Calculated properties

Hf4ZrS5Se5 (P3m1)
functional: EV93
orientationally averaged effective hole mass (harmonic average): 0.300 m₀

CuSn4 (P3121)
functional: HSE06
formation enthalpy: 0.11 eV/atom

RuCo2CuNiAl5 (Amm2)
functional: HSE06
formation enthalpy: -0.55 eV/atom

LaTlSe2 (R-3m)
functional: GW (G0W0 from PBE)
calculated bandgap energy: 2.81 eV

Sc6GeTe3Se2 (C2/m, #12)
functional: PBEsol
formation enthalpy: -1.35 eV/atom

WO3 (P-42_1m, #113), +1.5% [110]/[001] shear strain
functional: PBEsol
remark: doubtful
orientationally averaged effective hole mass (harmonic average): 1.669 m₀

La2PdCuO6 (R-3, #148)
functional: r2SCAN+rVV10
electronic DOS in a window of about ±0.2 eV centered on the Fermi energy: 0.403 states/eV per atom

B2SbAs (Cm, #8), Cm site ordering, fraction of unlike pairs = 50%
functional: HSEsol
calculated bandgap energy: 1.22 eV

SrMg2Cd6 (Immm, #71)
functional: MACE-MPA-0 (machine-learned potential)
Hill-averaged shear modulus G_H: 15.28 GPa
VRH Young's modulus: 39.49 GPa
Poisson's ratio (Voigt–Reuss–Hill average): 0.292
longitudinal sound velocity v_l (polycrystalline): 2.959 km/s
polycrystalline transverse sound velocity: 1.603 km/s
elastic Debye temperature θ_D: 181.8 K

B5AlP5As (P3m1, #156)
functional: PET-OMAD-S (machine-learned potential)
lowest optical phonon frequency at Γ (imaginary shown as negative): 79.10 1/cm

hexagonal U3O8
functional: r2SCAN
magnetization M: 0.18 μ_B/atom

C3Br5AuClN (P2_1/m, #11)
functional: DSH
remark: doubtful: the cell's symmetry or starting geometry may have kept it from a lower structure
calculated bandgap energy: 5.34 eV